According to r2SCAN, Ir on Ba's site in rhombohedral BaTiO3 (R3m) has a Bader charge of the Ir atom in charge state +5 of 2.28 e, a Bader charge of the Ir atom in charge state +4 of 2.10 e, a Bader charge of the Ir atom in charge state +3 of 1.85 e, a Bader charge of the Ir atom in charge state +1 of 1.35 e and a Bader charge of the Ir atom in charge state -1 of 0.63 e. At the HSE06 level, a N interstitial neighboring Sc on the Ga site (Nᵢ–Sc_Ga) in alpha-GaN (lowest-energy configuration for each charge state) (remark: not checked against measurements) shows a V_rel (q = 0) of 15.8 Å^3, a strain derivative of the formation energy in charge state 0 under tensile biaxial strain in the (001) plane of -382 meV/%, a dE_f/dε for uniaxial stress ∥ [100] (ε > 0 in tension, q = 0, min. over orientations) of -165 meV/% and a maximum ∂E_form/∂ε over orientations, uniaxial tension along [100] with lateral relaxation, charge state 0 of -62 meV/%. According to r²SCAN+rVV10, one Xe atom in non-crystalline SiBCN with 8 atom % H (represented by Si₂₈B₂₄N₅₄C₈H₁₀) (at one cell's bottleneck, in a ring of 8 Si, 3 B and 11 N atoms, centred 1.71 Å from the nearest atom of the undisturbed glass, closest contact Xe to H 2.51 Å, at the transition state) (remark: the glass is a bond-switching model) has a Bader effective charge of xenon of 0.04 e, a max. atomic displ. (host atoms) of 1.24 Å and a glass deformation energy E_def of 1.43 eV. At the r2SCAN level, an O atom (neighbours Ga at 1.78 Å (which has 4 O), In at 2.05 Å (5 O), In at 2.18 Å (6 O)) in amorphous In-Ga-Zn oxide (In:Ga:Zn = 2:3:1) (defect-free, quenched sample 5) (remark: not checked against measurements; a learned potential made the glass) shows a ΔEB(O 1s, initial state) with respect to the pristine-film O average of -0.18 eV. According to RPBE//rev-vdW-DF2, the Al(CH₃)₂* + CuCl* → Al(CH₃)₂Cl* + Cu* reaction on η2-phase CuAl(001) (Al/Cu-terminated, b < c < a) (remark: this method puts whole depositions too far uphill) has a ΔrE for separately adsorbed species of -0.01 eV. At the RPBE at r²SCAN's lattice level, a missing O atom neighboring Si on the Al site (V_O–Si_Al) in theta-Al₂O₃ (charge 0, at a 3-fold site of O, C1 symmetry, atom: the defect's Si, with 3 O and 1 Al as neighbours) shows an Einstein frequency along the stiffest axis (all other atoms fixed) of 526 cm⁻¹. At the rev-vdW-DF2 level, the band of the antisymmetric deformation of GeH3 bonded to Ge (2 modes per cell) at the reacting site after the step GeH4(g) → GeH3* + H* (at neighbouring atoms of two dimers in one row (bare Ge and bare Ge)) on clean Si(001)-(2×1) surface (in-plane cell area of 2.4 nm²) (remark: not checked against measurements; the product may have lower forms) shows an IIR per cell (E ⊥ surface) of 0.9 km/mol. According to PBEsol, randomly placed interstitial N atoms in Nb (Im-3m) (6.0 per 100 lattice sites) has a minimum N–N nearest-neighbor distance of 2.96 Å, a closest N···Nb contact of 1.99 Å and a minimum Nb–Nb nearest-neighbor distance of 2.63 Å.